Computed values

the reaction Si2Cl6* → 2 SiCl3* on Si-terminated C54-TiSi2(111) precovered with 3.3 (Cp) per nm² (in-plane cell area 1.82 nm²) was studied in rev-vdW-DF2 (remark: this method missed its lab check on clean surfaces' barriers; only an estimate, as no saddle converged; the clean surface's cell may differ in width; the clean surface's value is doubtful; it binds differently on the clean surface), where its energy of the transition state less that on the clean surface, both relative to the gas equals 1.35 eV.

Within r2SCAN+rVV10//rev-vdW-DF2, the reaction Ni(acac)2* → Ni(CH3C(O)CHC(CH2)O)(acac)* + H* on Ni/Si-terminated NiSi(111) precovered with 1.3 acac per nm² (1.54 nm² cell, acac: acetylacetonate) (remark: the same calculation in rev-vdW-DF2 missed its lab check on clean surfaces' barriers; it binds differently on the clean surface) is found to have an energy of the transition state less that on the clean surface, both relative to the gas of 1.62 eV.

the reaction Ir(CH2CHCHCH2)(Cp)* → Ir(cyclo[CCHCHCHCH])(CH2CHCHCH2)* + H* on Ir(111) precovered with 5.6 NH per nm² (in-plane cell area 1.61 nm²) was studied in optB88-vdW//rev-vdW-DF2 (remark: the same calculation in rev-vdW-DF2 missed its lab check on clean surfaces' barriers; the layer has a lower arrangement that the search missed; counts from the reactant's rearranged layer; the top may be too high, as its layer is in a higher form than the reactant's; the search may have missed a lower arrangement of the layer; it binds differently on the clean surface), where its energy of the transition state less that on the clean surface, both relative to the gas equals 0.24 eV.

the reaction Ru(acac)3* → Ru(acac)2* + acac* on Al-terminated RuAl(100) precovered with 11.2 H per nm² (1.61 nm² cell, acac: acetylacetonate) was studied in rev-vdW-DF2 (remark: this method missed its lab check on clean surfaces' barriers; the clean surface's value is doubtful), where its energy of the transition state less that on the clean surface, both relative to the gas equals -1.42 eV.

the cleavage of CH<sub>3</sub>CH(CH<sub>3</sub>)OH* into CH<sub>3</sub>C(CH<sub>3</sub>)OH* and H* on the (0001) face of ruthenium predosed with 1.9 chd per square nanometre (1.59 nm² cell, chd: 1,3-cyclohexadiene) was studied in optB88-vdW//rev-vdW-DF2 (remark: the same calculation in rev-vdW-DF2 missed its lab check on clean surfaces' barriers; the clean surface's cell may differ in width), where its energy of the transition state less that on the clean surface, both relative to the gas equals 0.11 eV.

Within RPBE//rev-vdW-DF2, Ta(CH<sub>3</sub>)<sub>3</sub>Cl(ads) → Ta(CH<sub>3</sub>)<sub>2</sub>Cl(ads) + CH<sub>3</sub>(ads) on the Al-terminated (110) surface of Al<sub>3</sub>Ta at a C<sub>2</sub>H<sub>5</sub> precoverage of 2.9 nm⁻² (in-plane cell area 1.4 nm²) (remark: the saddle has no imaginary mode on a rigid slab; the clean surface was searched harder than the layer) is found to have an energy of the transition state less that on the clean surface, both relative to the gas of 1.07 eV.

Within optB88-vdW//rev-vdW-DF2, the elementary step SiH<sub>3</sub>Cl* → SiH<sub>2</sub>Cl* + H* on TaSi<sub>2</sub>(10-12) (Si termination) with N(CH<sub>3</sub>)<sub>2</sub> pre-adsorbed at 3.9 per nm² (in-plane cell area 1.53 nm²) (remark: the same calculation in rev-vdW-DF2 missed its lab check on clean surfaces' barriers; the saddle has no imaginary mode on a rigid slab; the layer rearranges into a higher form than its reference, and a lower one may exist; it binds differently on the clean surface) is found to have an energy of the transition state less that on the clean surface, both relative to the gas of 0.66 eV.

Within rev-vdW-DF2, dissociation of adsorbed SiCl<sub>4</sub> into SiCl<sub>3</sub>* and Cl* on Si-terminated CoSi<sub>2</sub>(111) bearing 1.3 ⁱPr-amd per nm² (1.49 nm² cell, iPr-amd: N,N'-diisopropylacetamidinate) (remark: this method missed its lab check on clean surfaces' barriers; the saddle is mainly another motion than the bond's breaking; the clean surface's cell may differ in width) is found to have an energy of the transition state less that on the clean surface, both relative to the gas of -0.14 eV.

Within r2SCAN+rVV10//rev-vdW-DF2, the SiH<sub>4</sub>* → SiH<sub>3</sub>* + H* elementary reaction on Si-terminated PtSi ((011) facet, axes b < a < c) with an F precoverage of 10.1 per nm² (in-plane cell area 1.58 nm²) (remark: the same calculation in rev-vdW-DF2 missed its lab check on clean surfaces' barriers; the layer has a lower arrangement that the search missed; the surface itself rearranges; counts from the reactant's rearranged layer; the top may be too high, as its layer is in a higher form than the reactant's; may include a further rebuilding of the surface; the barrier may be too low, as DFT didn't follow the whole path; it binds differently on the clean surface) is found to have an energy of the transition state less that on the clean surface, both relative to the gas of 0.61 eV.

Within RPBE//rev-vdW-DF2, the reaction RuF5* → RuF4* + F* on Ru/Si-terminated CsCl-type RuSi(110) precovered with 16.5 Ru per nm² (0.97 nm² cell) (remark: the clean surface's value is doubtful) is found to have an energy of the transition state less that on the clean surface, both relative to the gas of -1.39 eV.

Within rev-vdW-DF2, HCOOH* dissociating into HCOO* and H* on Mo (110) precovered with 1.1 methylbenzene per square nanometre (in-plane cell area 1.75 nm²) (remark: this method missed its lab check on clean surfaces' barriers; the clean surface's cell may differ in width) is found to have an energy of the transition state less that on the clean surface, both relative to the gas of -0.06 eV.

the reaction Si2Cl6* → SiCl2SiCl3* + Cl* on Si-terminated NbSi2(10-12) precovered with 13.7 F per nm² (1.53 nm² cell) was studied in rev-vdW-DF2 (remark: this method missed its lab check on clean surfaces' barriers; the surface itself rearranges; may include a further rebuilding of the surface; it binds differently on the clean surface), where its energy of the transition state less that on the clean surface, both relative to the gas equals 1.83 eV.